Crystal; Space group; Theory; Remark; Magnetic moment [μB/atom]
ZnMnO2; I-42d; HSE06; -; 0.00
Ba5Hf3O10(O2); P2/m; r2SCAN+rVV10; -; 0.00
Ga3Al4Sb7; Imm2; r²SCAN; -; 0.00
NiPd2B; Pnma; r²SCAN; -; 0.00
TiBr3 (titanium tribromide); Fddd; rev-vdW-DF2; the magnetic order is undecided; 0.25
TiB3O6; C2/c; r²SCAN; -; 0.00
CsAsS2; C2/m; r2SCAN+rVV10; -; 0.00
CdAl3PbAs5; P1; r2SCAN+rVV10; -; 0.00
FeCo5Ge3; P6_3/mcm; r²SCAN; -; 0.50
Pt3ZnGa2; P4/mmm; r²SCAN; -; 0.00
Ni2V4MoO15; C2/m; r2SCAN+U+rVV10; the magnetic order is undecided; 0.00
Li4Sn; R-3m; r2SCAN+rVV10; -; 0.00
Ti3GeSi2; Cmcm; r²SCAN; -; 0.00
Ca23PdSn4O32; Cmmm; r2SCANh; -; 0.00
BeCO3 (beryllium carbonate); R-3c; r²SCAN; -; 0.00
Al8C3N4; R3m; r²SCAN; -; 0.00
Sr2MnCu2N; Cmmm; r²SCAN; -; 0.00
Ac4SbAs2N; I-42d; r²SCAN; -; 0.00
MgRh2IrGe2; Pnma; r²SCAN; -; 0.00
Cd2AlSbO6; P21/c; r²SCAN; -; 0.00
Li8Ti18N27; P-31m; r²SCAN; -; 0.00
ScWC2; I4_1/amd; r²SCAN; -; 0.00
In(NO3)(OH)F; C2/m; HSE06+D3; -; 0.00
YNiSi; P6_3/mmc; r²SCAN; -; 0.00
KPbBiTeO6; P2_1; r²SCAN; -; 0.00
K3IrO4; I4/mmm; r²SCAN; the magnetic order is undecided; 0.25
Li2Pd5AlI4; I4/mmm; r2SCAN+rVV10; -; 0.00
CsHf2Ge2As2; I4/mmm; r2SCAN+rVV10; -; 0.00
Na2SnGeP2; Pmc2_1; r2SCAN+rVV10; -; 0.00
Hf9Si8N16; P6_3/mcm; r²SCAN; -; 0.00
Y2PbSnGe2; Pmmn; r²SCAN; -; 0.00
Cu3PaTe4; P-43m; r2SCAN+rVV10; -; 0.00